Simulation summary

| Crystal | Space group | System | Functional | Remark | Specific surface energy [J/m2] |
|---|---|---|---|---|---|
| (110)-oriented TaW5 surface | C2/m | 12.0 Å film | optPBE-vdW | doubtful: it includes the strain energy of another functional's geometry | 3.77 |
| (110)-oriented La2AsSe surface | P4/mmm | 9.1 Å film | DFT (PBEsol) | - | 0.62 |
| Ir2Rh | Immm | (001) surface, 4.0 Å film | r2SCAN+SOC | doubtful: it includes the strain energy of another functional's geometry | 3.17 |
| (110)-oriented Sc2NiGa surface | P4/mmm | 6.8 Å film | r2SCAN meta-GGA | - | 1.40 |
| (100)-oriented ordered CuIn0.5Al0.5Te2 surface | I-4 | 15.2 Å film | HSE06 hybrid DFT | - | 0.59 |
| (11-20)-oriented HfPo surface | P63/mmc | 3.7 Å film | WC | - | 0.82 |
| (010)-oriented Cu2HgSiS3Se surface | Cm | 7.8 Å film | r2SCAN meta-GGA | - | 0.47 |
| Nb6Cu7 | R-3m | (10-11) surface, 8.4 Å film | HSE06 hybrid DFT | doubtful: it includes the strain energy of another functional's geometry | 2.16 |
| (0001)-oriented MgFe6Ge4 surface | R-3m | 19.5 Å film | SevenNet-l3i5 (machine-learned potential) | - | 1.35 |
| (100)-oriented LaPtRhGe2 surface | P4/nmm | 8.5 Å film | HSE06 hybrid DFT | doubtful: it includes the strain energy of another functional's geometry | 1.35 |
| Ge2SbTe4 | C2/m | (110) surface, 11.6 Å film | r2SCAN+SOC | doubtful: it includes the strain energy of another functional's geometry | 0.19 |
| CoPt4 | I4/m | (110) surface, 8.6 Å film | MEAM (force field) | - | 2.62 |